Computed values

* NbMo2 (space group I4/mmm): r²SCAN magnetization M 0.00 μB/atom